DFT results

Compound, Space group, Case, Functional, e²qQ/h for ⁶⁹Ga [MHz], η_EFG, Spin-up minus spin-down electron count in the atom's Voronoi cell [electrons], PAW-sphere s spin population of the atom [electrons], net p-electron spin within the atom's projector augmented-wave sphere [electrons], d-orbital spin population in the atom's PAW sphere [electrons]
wurtzite gallium nitride, #186, "tin–manganese complex (Sn_Ga–Mn_Ga), charge 0, spin 5/2, about C1 symmetry, nucleus: Ga with 4 N at 1.91 to 1.96 Å, 3.19 Å from the atom with the most spin", hybrid DFT (HSE06), -9.27, 0.27, 0.007, 0.002, 0.002, 0.002